Calculations on BaGa(BO3)F2 (P63/m) with r2SCAN yield a magnetic moment of 0.0 μB per atom.
With r2SCAN, we obtain for Sc3ZrB8 (P6/mmm) a magnetic moment of 0.0 μB per atom.
With r2SCAN, we obtain for MgAlSi (Pnma) a magnetic moment of 0.0 μB per atom.
Calculations on Ca2PBr (R-3m) with r2SCAN+rVV10 yield a magnetic moment of 0.0 μB per atom.
Calculations on Co2FeAl (Fm-3m) with r2SCAN yield a magnetic moment of 1.3 μB per atom. In experiments on it, the saturation moment per atom is 1.3 μB (Heusler, polycrystal, 4.2 K, SQUID magnetometry).
Calculations on Ba8HfTi7O24 (I4mm) with r2SCAN+rVV10 yield a magnetic moment of 0.0 μB per atom.
With r2SCAN, we obtain for Ba2MnTe3 (Pnma) a magnetic moment of 0.0 μB per atom.
With r2SCAN, we obtain for U2PtC2 (I4/mmm) a magnetic moment of 0.6 μB per atom.
With rev-vdW-DF2, we obtain for La4ZnTe3 (Cmmm) a magnetic moment of 0.0 μB per atom.
With HSE06, we obtain for lithium calcium germanate (Li2CaGeO4) (I-42m) a magnetic moment of 0.0 μB per atom.
Calculations on LaAsTe (Pnma) with r2SCAN+D4 yield a magnetic moment of 0.0 μB per atom.
Calculations on Y7Ga2Te2 (Imm2) with r2SCAN+rVV10 (remark: the magnetic order is undecided) yield a magnetic moment of 0.0 μB per atom.